Calculated properties

crystal & system & method & remark & result \\
\hline
Si(111):H with one H on every atop site & band of the rock of CH3 bonded to C (mixed with the C-C stretch of CH3 bonded to C; rock of CH3 bonded to N; the lower in wavenumber of 2 such; 3 modes per cell) at the reacting site after the step Si-H* + Hf(NEtMe)4 → Si-Hf(NEtMe)3* + HNEtMe, lateral cell size 1.2 nm² & GGA-PBEsol & the product may have lower forms & intensity-weighted band center in the harmonic approximation 879 cm-1 \\
alpha-quartz silica & B incorporated on the Si sublattice paired with S incorporated on the O sublattice, charge +2, C1 symmetry, local vibrational mode: the 2nd highest of 2, mainly a stretch of O-B & PBEsol at r2SCAN's lattice & its lab check passed, but had no case like this; may lie within the host's longitudinal optical band & ν$_{harm}$ 1259 cm-1 \\